With ωB97M-V//r2SCAN+rVV10, we obtain for the reaction Ga(CH3)3* → Ga vacancy + Ga(CH3)3(g) at a top Ga atom (originally bonded to 5 F) on GaF3(01-12), fivefold site (2.01 nm² slab cell) (remark: not checked against measurements; a state may be metastable) an E_des(etch product) of 1.99 eV. With PBEsol, we obtain for rock salt Al0.75Sc0.25N with Hf on 12.5% of the cation sites and compensating vacancies on 4.17% of the cation sites (stress-free, one quasi-random Al28Sc12Hf6N48 cell) (remark: the same calculation in r2SCAN+rVV10 missed its lab check) a relative energy with respect to the wurtzite phase of -10.9 meV per formula unit. Calculations on F_O in a-InGaZnO4 (O position with first-shell Ga at 1.85, 1.86 Å and Zn at 2.11 Å in the undefected host, EF at the CB minimum, (1/2)F2 and (1/2)O2 as energy references) with DD-PBE0 (remark: a learned potential made the glass; not checked against measurements; one site in one model; includes a lasting rearrangement of the glass) yield a formation energy at charge -1 of -1.47 eV. With RPBE on r2SCAN+rVV10 geometries, we obtain for Sb adatom on suspended graphene with a 5-7 tilt grain boundary (misorientation angle 21.8°) (remark: not checked against measurements; assumes that the spin changes freely) an activation energy for penetration of the sheet from the site where it lands of 7.55 eV. Calculations on the reaction N-H* + MoCp2H2 → N-MoH(C5H5)2* + H2 (MoCp2H2 = bis(cyclopentadienyl)dihydridomolybdenum) at a full inhibitor layer of acetylacetone (enol) (bound by Hacac + NH2* → C5H7O2* + NH3; 3.4 per nm²) on amorphous Si3N4 with 4.3 NH2 and 4.3 NH per nm² (1.16 nm² cell, gas at 10 Pa) with transition-state theory on optB88-vdW//r2SCAN+rVV10 (remark: not checked against measurements; from a constrained structure, not a true saddle; its edge-sharing tetrahedra may be unusually reactive; its electronic state is in doubt; one patch of a glass that a learned potential made; the final products' energy is unknown; the slab has a lower form; with estimated vibrations) yield a log10 of the site-normalized net reaction rate in s⁻¹ at 150 °C, with competing channels neglected of -68.7, a log10 of the site-normalized net reaction rate in s⁻¹ at 250 °C, with competing channels neglected of -55.9 and a log10 of the site-normalized net reaction rate in s⁻¹ at 350 °C, with competing channels neglected of -47.2. Calculations on the nitrogen-on-oxygen substitutional defect in amorphous indium-gallium-zinc oxide (In:Ga:Zn molar ratio of 3:2:1) (in place of an O atom that was bonded to two Ga (1.88, 1.89 Å) and two In (2.25, 2.29 Å)) with DD-PBE0 (remark: a learned potential made the glass; not checked against measurements, and a related check on crystals missed; a single hole may be bound too weakly; one site in one model) yield a defect correlation energy U_eff of -0.35 eV. Calculations on a polar o-phase (Pca21) Hf0.5Zr0.5O2 (100) film with 6 layers of metal ions and vacuum on both sides ([001] polar axis, Hf and Zr on alternating atomic planes, HF adsorbed on both surfaces at 2 per 26 Å² each) with HSE06 on r2SCAN+rVV10 geometries (remark: not checked against measurements; sensitive to the arrangement of H; the k-mesh can miss a band edge) yield a bulk-based EA of the positively polarized surface of 2.68 eV and an electron affinity E_vac − EC (bulk EC, surface with negative bound polarization charge) of 2.88 eV. Calculations on one impact of a neutral 35 eV Ar atom on Si(100)-(2×1), with one Br on each dimer atom (incident along the normal, aimed at a point 0.1 Å from the highest Si atom, on a line that passes 0.77 Å from Br 2.1 Å above the top and 0.10 Å from Si at the top, slab at 0 K) with r2SCAN+rVV10 on r2SCAN geometries (remark: not checked against measurements; a longer run might end differently; one trajectory, not a mean) yield a post-impact energy of the relaxed slab and all species leaving it, kinetic energy excluded, with respect to the original slab and the isolated projectile of 2.32 eV.